Calculated properties

Within TASK, a single oxygen vacancy flanked by 2 N that substitute for 2 O, near the interface of amorphous La2O3 on amorphous SiO2 (0.5 Å into the amorphous La2O3 from interface 1) (remark: one site in one model; the same calculation in HSE06 missed its lab check) is found to have a Fermi level above the amorphous La2O3 VBM at which charge states 0 and -1 have equal formation energy of 3.30 eV and a Fermi level above the amorphous La2O3 VBM at which charge states -1 and -2 have equal formation energy of 3.54 eV.